Computed values

Q: What does HSE06+BSE give for CS2 (P42/mnm)?
A: The binding energy of the lowest direct exciton is 2.851 eV and the energy of the lowest bright exciton is 3.377 eV.

Task: estimate the B3PW91 result for cubic Li₂MoSe₄ (Fd-3m, No. 227).
Answer: calculated smallest direct gap 1.460 eV

Task: estimate the r2SCAN meta-GGA result for TiPtPb (F-43m).
Answer: longitudinal speed of sound in a polycrystal 4.071 km/s, transverse speed of sound in a polycrystal 1.983 km/s and elastic Debye temperature 241.2 K

Task: estimate the DFT-LDA result for orthorhombic HZnOF (Pmn2₁, No. 31) (remark: doubtful: it includes the strain energy of another functional's geometry).
Answer: formation energy -1.93 eV/atom

Task: estimate the DFT (PBEsol) result for cubic Ba₂LaSbO₆ (Fm-3m, No. 225) (lattice fixed to that of Ba₂TbSbO₆).
Answer: calculated smallest direct gap 4.498 eV

Task: estimate the SOGGA result for rhombohedral Hf₃Si₄C₇ (R3m, No. 160) (remark: doubtful).
Answer: electron effective mass 0.58 m_e

Task: estimate the PET-MAD-S 1.6+D3(BJ) (machine-learned potential) result for tetragonal AuCd₂InS₄ (I-42m, No. 121).
Answer: formation energy -0.64 eV/atom

Task: estimate the DFT-LDA result for monoclinic C₃₈H₂₂ (P2₁/c, No. 14) (at a pressure of 0.5 GPa) (remark: doubtful).
Answer: electron effective mass 2.91 m_e

Task: estimate the G0W0+BSE result for monoclinic Au₂SiO₃ (P2₁/m, No. 11).
Answer: binding energy of the lowest direct exciton 0.718 eV and energy of the lowest bright exciton 2.312 eV

Task: estimate the HSE06 hybrid DFT result for tetragonal LaLuV₂O₈ (I-4m2, No. 119) ((100) plane strained biaxially by -2.4%).
Answer: calculated band gap 4.47 eV

Task: estimate the HSE06 hybrid DFT result for LaYLu2O6 (P4/mmm).
Answer: calculated band gap 2.98 eV

Q: What does r2SCAN meta-GGA give for Ga2Al2N3P (Cm) (+1% uniaxial strain along [001])?
A: The lattice constant a is 12.31 Å, the lattice constant b is 3.310 Å, the lattice constant c is 5.795 Å, the density is 4.234 g/cm³, the mean distance to the nearest neighbour is 1.982 Å and the shortest distance from N to its first shell of neighbours is 1.918 Å.

Task: estimate the SevenNet-0 (machine-learned potential) result for trigonal CdLaAu₂Zn₂ (P-3m1, No. 164) (uniaxial [11-20] strain of +2.25%).
Answer: volume 21.2 Å³/atom

Task: estimate the DFT (PBEsol) result for tetragonal Ba₂VO₄ (I4/mmm, No. 139).
Answer: formation energy -2.78 eV/atom

Task: estimate the MACE-MPA-0 (machine-learned potential) result for tetragonal Mg₅Zr₃ (I4/mmm, No. 139).
Answer: elastic constant C44 63.68 GPa and Poisson's ratio (Hill average) 0.280

Task: estimate the PET-OMat-S (machine-learned potential) result for monoclinic Mn₁₆SnGe (C2/m, No. 12) (uniaxial [010] strain of +2.4%).
Answer: energy relative to the unstrained cell 3.723 meV/atom and uniaxial stress, positive in tension 4.036 GPa